DFT results

crystal	symmetry	system	method	result
perovskite ZnGeO₃ (001)	Pnma	10.0-Å-thick slab	DFT-HSE06	E_vac − E_CBM 4.92 eV
Pb₅SnS₃Se₃	Pmm2	S-site P (site 1 of 3), substituted fraction x = 1/12	DFT-r2SCAN	calculated occupied-unoccupied gap 0.000 eV
SnPS₃	R3̄	two-dimensional (2D) nanosheet, 2-layer	r2SCAN+rVV10	hole effective mass (harmonic mean over directions) 0.517 mₑ
Ta5C2N3	P-6m2	neutral Ta vacancy (next to 3 C and 3 N), 40-atom cell, from the pure elements	DFT-r2SCAN	ΔEf 3.78 eV